When orthorhombic Rb₂Cs₄C₃₂Te₉ (Pmm2) is calculated with r2SCAN+rVV10, the elongation of the Wulff polyhedron is 1.28, the ECS flatness is 7.52, the area fraction of the dominant facet family in the Wulff shape is 80 %, the average surface energy of the equilibrium crystal shape is 0.36 J m-2 and the sphericity of the equilibrium crystal shape is 0.48.
When tetragonal ZnBeGe₂As₄ (I4̄2m) is calculated with HSE06, the calculated E_g is 0.49 eV.
When NaSrHfTaO6 (P21) is calculated with HSE06, the calculated E_g (direct) is 5.10 eV and the calculated density is 7.33 g/cm3.
When orthorhombic Ti₂ZrO₆ (Pnma) is calculated with HSE06, the calculated E_g is 4.56 eV.
When the (101) surface of CaSn(PO4)2 (C2/m) is calculated with r2SCAN, the ionization energy is 7.61 eV.
When tetragonal CrKP (P4/nmm) is calculated with r2SCAN+rVV10 (remark: the magnetic order is undecided), the net spin moment is 0.86 μB per atom.
We ran HSEsol on monoclinic GdAg₄Ir₃S₈O₃₂ (C2/m) and found that its ΔH_f is -1.31 eV atom⁻¹.
We ran r2SCAN on cubic Co₇Sc₄Sb₄ (P4̄3m) and found that its elastic shear modulus is 73 GPa and its E-modulus is 186 GPa.